Calculations on Tb3NiAlO7 in P63 with r2SCAN+U yield a volumetric mass density of 7.72 g/cm3 and an energy above the convex hull of competing phases of 61 meV per atom. With r2SCAN meta-GGA, we obtain for Mg₇Cd₃Zn₂As₈ in Pmm2 a K_0 of 54 GPa. Calculations on Mg₃V₉O₁₆ in P-4m2 with r2SCAN meta-GGA yield an enthalpy of formation of -2.71 eV atom⁻¹. Calculations on CaSO₃ in P6₃ with r2SCAN meta-GGA yield a G-modulus of 32 GPa and an elastic modulus (E) of 82 GPa. With r2SCAN+rVV10, we obtain for Cd₃(SH)S₂Cl in C2/c a net magnetization of 0.00 Bohr magnetons per atom. With r2SCAN+rVV10, we obtain for Ac2AsP in R-3m an enthalpy of formation of -1.76 eV atom⁻¹. With derived from HSE06, and from the study of self-trapping (r2SCAN, with the carrier's self-interaction removed), with any spin-orbit correction, we obtain for Rb₈Zn₄Ge₄O₁₅(O₂) in P2₁ a calculated E_g (incl. any SOC shift) − STH level depth of 1.69 eV. Calculations on NaNbO₂ in R-3m with DFT (PBEsol) yield a G-modulus of 76 GPa and an elastic modulus (E) of 194 GPa.